{"compound": "orthorhombic Mn2IrO6", "space_group": "Pnnm", "method": "r2SCAN+U", "formation energy [eV per atom]": -1.6}